Calculated properties

Task: estimate the LDA result for monoclinic ordered HfTe0.75Se0.25 (C2, no. 5) (remark: doubtful: it includes the strain energy of another functional's geometry).
Answer: formation energy -0.8 eV per atom

Q: What does LDA give for rhombohedral Ni3Se4O2 (R3, no. 146)?
A: The formation energy is -0.3 eV per atom.

Task: estimate the HSE result for Sn2Ge3Se2Te3 (R3m) (remark: doubtful: it includes the strain energy of another functional's geometry).
Answer: formation energy -0.2 eV per atom

Task: estimate the GGA-PBEsol result for monoclinic AlB3P3As (Pm, no. 6).
Answer: formation energy -0.2 eV per atom

Task: estimate the SevenNet-l3i5 (machine-learned potential) result for rhombohedral cadmium aluminum bismuth oxide (Cd2AlBiO6) (R3, no. 146).
Answer: formation energy -1.4 eV per atom

Task: estimate the OFR2 result for Ba2SnBiO6 (Fm-3m).
Answer: formation energy -2.1 eV per atom

Task: estimate the r²SCAN result for tetragonal ZrNb2CN2 (I4mm, no. 107).
Answer: formation energy -1.3 eV per atom

Task: estimate the SOGGA11 result for orthorhombic lanthanum germanide (LaGe5) (Immm, no. 71).
Answer: formation energy -0.5 eV per atom

Q: What does r²SCAN give for monoclinic Ge2BiSbSe5 (Cm, no. 8)?
A: The formation energy is -0.2 eV per atom.

Q: What does SevenNet-0+D3(BJ) (machine-learned potential) give for TaNb2Te6H3 (Cm)?
A: The formation energy is -0.4 eV per atom.

Task: estimate the LDA result for Ga3AlAs3Sb (R3m) (remark: doubtful: it includes the strain energy of another functional's geometry).
Answer: formation energy -0.3 eV per atom

Q: What does HSE give for monoclinic Ge4C (C2/m, no. 12) (remark: doubtful: it includes the strain energy of another functional's geometry)?
A: The formation energy is 0.4 eV per atom.

Q: What does GGA-PBEsol give for PbZn4S4Te (R3m)?
A: The formation energy is -0.6 eV per atom.

Task: estimate the OFR2 result for Sr2Pt2Al (Immm) (remark: doubtful: it includes the strain energy of another functional's geometry).
Answer: formation energy -0.9 eV per atom

Task: estimate the LDA result for KCuS (P63/mmc).
Answer: formation energy -0.9 eV per atom

Task: estimate the r²SCAN result for tetragonal La-Y-Au-Zn compound La3Y3Au4Zn2 (I4/mmm, no. 139).
Answer: formation energy -0.7 eV per atom

Task: estimate the vdW-DF result for trigonal Zr3STe5 (P3m1, no. 156).
Answer: formation energy -1.1 eV per atom

Task: estimate the SCAN result for trigonal lanthanum indium silicide (LaInSi2) (P-3m1, no. 164) (remark: doubtful: it includes the strain energy of another functional's geometry).
Answer: formation energy -0.4 eV per atom

Q: What does r2SCAN+D3(BJ) give for tetragonal AgCu2AsTe4 (I-42m, no. 121)?
A: The formation energy is 0.0 eV per atom.

Q: What does PET-MAD-S 1.6 (machine-learned potential) give for trigonal cesium rubidium mercury fluoride (CsRbHgF6) (P3m1, no. 156)?
A: The formation energy is -2.0 eV per atom.

Q: What does GGA-PBEsol give for tetragonal Cu-Ga-Al compound Cu3Ga2Al (P4/mmm, no. 123)?
A: The formation energy is -0.1 eV per atom.

Q: What does rMS-RPBEl give for tetragonal Ta-Rh-Ni compound TaRhNi2 (I4/mmm, no. 139)?
A: The formation energy is -0.4 eV per atom.

Task: estimate the LDA result for In3B2As5 (Imm2).
Answer: formation energy 0.0 eV per atom

Q: What does GGA-PBEsol give for orthorhombic LuHfNO2 (I212121, no. 24)?
A: The formation energy is -2.9 eV per atom.

Q: What does r2SCAN+D3(BJ)-ATM give for monoclinic ordered Zn2Ta0.5Nb0.5N3 (Cm, no. 8)?
A: The formation energy is -0.7 eV per atom.

Q: What does r2SCAN+rVV10 give for CdNbNi2 (P4/mmm)?
A: The formation energy is -0.1 eV per atom.

Task: estimate the LDA result for Cu2TlGaSe4 (I-42m).
Answer: formation energy -0.3 eV per atom

Q: What does vdW-DF2 give for monoclinic Mo2Ru2CN (Pm, no. 6)?
A: The formation energy is 0.1 eV per atom.

Task: estimate the PET-MAD-S 1.6 (machine-learned potential) result for monoclinic YLuF2Cl4 (C2, no. 5).
Answer: formation energy -3.2 eV per atom

Q: What does PET-OMAD-S (machine-learned potential) give for monoclinic Sr6SSe3Te2 (C2/m, no. 12)?
A: The formation energy is -2.0 eV per atom.

Task: estimate the LDA result for orthorhombic ordered CdS0.25Se0.25Te0.5 (Pmm2, no. 25) (remark: doubtful: it includes the strain energy of another functional's geometry).
Answer: formation energy -0.3 eV per atom

Q: What does HSE give for tetragonal barium cobalt platinum phosphide (BaCoPtP2) (I-4m2, no. 119)?
A: The formation energy is -0.9 eV per atom.